Calculated properties

| Crystal | Space group | Case | Functional | Remark | Result |
|---|---|---|---|---|---|
| Co6GaAl5 | Cmmm | neutral Ga-on-Al antisite (site 3 of 3), 36-atom cell | HSE06 | doubtful: the average over energy may be far from the value at the Fermi level itself, and can even change the other way | density of states within about 0.4 eV of the Fermi level 0.273 states/eV per atom |
| SbRh3 | Pm-3m, No. 221 | - | GGA-PBEsol | - | density of states within about 0.4 eV of the Fermi level 0.795 states/eV per atom |
| B2 IrAl | Pm-3m | - | r²SCAN | - | density of states within about 0.4 eV of the Fermi level 0.332 states/eV per atom |
| V6MgP4 | P-6m2, No. 187 | selenium-for-phosphorus substitution (Se_P) (6-fold site), 1 in 12 | BEEF-vdW | - | density of states within about 0.4 eV of the Fermi level 0.865 states/eV per atom |
| CuIr4Ca2Ge3 | C222, No. 21 | silicon-for-germanium substitution (Si_Ge) (4-fold site), 1 in 9 | mBEEF | - | density of states within about 0.4 eV of the Fermi level 0.380 states/eV per atom |
| GaAlO2 | R-3m | N substituting for O, 1 in 14 | GGA-PBEsol | - | density of states within about 0.4 eV of the Fermi level 0.103 states/eV per atom |
| Sn3P4 | R-3m, No. 166 | neutral phosphorus-on-tin antisite (P_Sn) (3-fold site), 28-atom cell | MS-B86bl | - | density of states within about 0.4 eV of the Fermi level 0.250 states/eV per atom |
| PdMoTi2 | Fm-3m, No. 225 | neutral palladium-on-titanium antisite (Pd_Ti), 32-atom cell | HSE06 | - | density of states within about 0.4 eV of the Fermi level 0.474 states/eV per atom |
| AuPd2Si4 | R-3m, No. 166 | neutral silicon-on-gold antisite (Si_Au), 28-atom cell | TPSS | - | density of states within about 0.4 eV of the Fermi level 0.316 states/eV per atom |
| Al6Fe5 | C2/m, No. 12 | nickel-for-iron substitution (Ni_Fe) (8-fold site), 1 in 15 | AM05 | - | density of states within about 0.4 eV of the Fermi level 0.933 states/eV per atom; spin polarisation near the Fermi level -43.13 %; net spin moment of the cell 9.572 μB; largest spin moment on one atom 1.623 μB |
| PtIr3Y2Si4 | P-4m2, No. 115 | neutral iridium vacancy (V_Ir) (4-fold site), 30-atom cell | v2-sregTM | - | density of states within about 0.4 eV of the Fermi level 0.466 states/eV per atom |
| Ti3Cu4Al2 | P-3m1 | - | BEEF-vdW | - | density of states within about 0.4 eV of the Fermi level 0.593 states/eV per atom; spin polarisation near the Fermi level 12.87 %; largest spin moment on one atom 0.610 μB |
| ordered Mg0.75Zn0.25La | P4/mmm, No. 123 | - | r²SCAN | - | density of states within about 0.4 eV of the Fermi level 0.958 states/eV per atom |
| InIrO4 | P2_1/c, No. 14 | neutral lithium interstitial defect (Li_i), 24-atom cell | r²SCAN+rVV10 | - | density of states within about 0.4 eV of the Fermi level 0.441 states/eV per atom |
| GaCu3Sc2 | R-3m, No. 166 | silicon-for-gallium substitution (Si_Ga), 1 in 4 | LDA | - | density of states within about 0.4 eV of the Fermi level 0.863 states/eV per atom |
| Co5RuTa2 | Cmmm, No. 65 | silver-for-ruthenium substitution (Ag_Ru), 1 in 4 | GGA-PBEsol | - | density of states within about 0.4 eV of the Fermi level 1.075 states/eV per atom |
| Au5In | P4/mmm | Pb substituting for In, 1 in 4 | v2-sregTM | - | density of states within about 0.4 eV of the Fermi level 0.329 states/eV per atom |
| K2NbSnO6 | Fm-3m | - | optB86b-vdW | - | density of states within about 0.4 eV of the Fermi level 0.512 states/eV per atom |
| Bi2SnCe | C2/m, No. 12 | - | HSE06 | - | density of states within about 0.4 eV of the Fermi level 0.742 states/eV per atom |
| Sc3P2Bi | P6_3/mmc, No. 194 | - | vdW-DF3-opt1 | - | density of states within about 0.4 eV of the Fermi level 0.396 states/eV per atom |
| Zn2AgPd8 | Immm, No. 71 | - | GGA-PBEsol | - | density of states within about 0.4 eV of the Fermi level 0.910 states/eV per atom; shear modulus (Hill average) 44.38 GPa; Young's modulus (Hill average) 122.3 GPa; Poisson's ratio (Hill average) 0.378; longitudinal speed of sound in a polycrystal 4.525 km/s; transverse speed of sound in a polycrystal 2.003 km/s |
| Ag3Sr5 | Fmmm, No. 69 | - | mBEEF | - | density of states within about 0.4 eV of the Fermi level 0.684 states/eV per atom |
| Pd2F5 | P-1 | S substituting for F (site 2 of 3), 1 in 20 | AM05 | - | density of states within about 0.4 eV of the Fermi level 0.546 states/eV per atom |
| Sc8Ge3BiTe4 | R-3m, No. 166 | aluminum-for-germanium substitution (Al_Ge), 1 in 6 | HSE06 | - | density of states within about 0.4 eV of the Fermi level 0.208 states/eV per atom |